First-principles data

SnBiSe3(010) slab (P2_1/m), 8.1-Å-thick slab / r²SCAN+D3(BJ)+SOC / conduction band minimum below the vacuum level 4.13 eV
BaMgO2(001) slab (Pnma), 18.0-Å-thick slab / PBEsol / conduction band minimum below the vacuum level 2.02 eV
CsYbI3 (Pnma), (001) surface, 8.3 Å film / r²SCAN / conduction band minimum below the vacuum level 1.90 eV
As2O3 (diarsenic trioxide), Si-for-As substitution (site 2 of 2) in a sheet, 1 out of 8 / r²SCAN (remark: doubtful) / conduction band minimum below the vacuum level 2.74 eV
AuCuSeS3(001) slab (P2_1/m), 22.9-Å-thick slab / r²SCAN / conduction band minimum below the vacuum level 4.66 eV
Lu2Te3 (lutetium sesquitelluride) (R-3), (11-20)-oriented surface, 11.0-Å-thick slab / PBEsol / conduction band minimum below the vacuum level 4.64 eV
Cu2HgGeS3Te(010) slab (Cm), 7.9-Å-thick slab / r²SCAN / conduction band minimum below the vacuum level 4.16 eV
PbSnTe2, (11-20)-oriented slab, approx. thickness: 9 Å, orientation: {110} (parent cubic basis), substitution: S for outermost Te / HSE06 / conduction band minimum below the vacuum level 3.46 eV
WSSe (Pnnm), sheet, 3 layers / LDA / conduction band minimum below the vacuum level 4.10 eV
CdHgS2, (100) film, about 10 Å thick ({110} on the underlying cubic axes), with Se for the outermost S / HSE06 / conduction band minimum below the vacuum level 4.27 eV
CuIn2PSe2(100) slab (I-4m2), 8.2-Å-thick slab / HSE06 / conduction band minimum below the vacuum level 4.29 eV
CaZnO2(10-10) slab (P3_121), 11.0-Å-thick slab / r²SCAN+D3(BJ) / conduction band minimum below the vacuum level 2.18 eV
SnGe4S4Te (R3m), (11-20) surface, 5.8 Å film / HSE06 / conduction band minimum below the vacuum level 3.98 eV
In2Ga2AsSb3 (P3m1), (11-20) surface, 8.8 Å film / LDA / conduction band minimum below the vacuum level 4.04 eV
Al2MoO6(001) slab (P4_2/mnm), 8.6-Å-thick slab / HSE06 / conduction band minimum below the vacuum level 3.25 eV
InCu3O2(110) slab (Cmce), 11.4-Å-thick slab / HISS / conduction band minimum below the vacuum level 3.78 eV
RaCa2Sb2(11-20) slab (P-3m1), 10.3-Å-thick slab / r²SCAN / conduction band minimum below the vacuum level 2.35 eV
Sr2ZnPAs(110) slab (Cmc2_1), 8.2-Å-thick slab / r²SCAN / conduction band minimum below the vacuum level 1.66 eV
Na2TlAs(010) slab (P2_1/m), 6.8-Å-thick slab / HSE06 / conduction band minimum below the vacuum level 2.68 eV
CsRb4F5(010) slab (C2/m), 8.0-Å-thick slab / r²SCAN+D3(BJ)-ATM / conduction band minimum below the vacuum level 0.37 eV
W2S3Te, vanadium-for-W substitution (next to 5 S and 1 Te) in a sheet, 1 out of 12 / HSE06 (remark: doubtful) / conduction band minimum below the vacuum level 5.55 eV
MgHgS2, (010)-oriented slab, about 9 Å thick, orientation given in the ordered crystal's axes, with lead in place of the outermost mercury / LDA / conduction band minimum below the vacuum level 4.86 eV
HfZrO4 (hafnium zirconate) (I4_1/amd), (110)-oriented surface, 3.6-Å-thick slab / PBEsol / conduction band minimum below the vacuum level 2.43 eV
NaPoSe2 (I41/amd), (110) surface, 8.4 Å film / HSE06 / conduction band minimum below the vacuum level 3.98 eV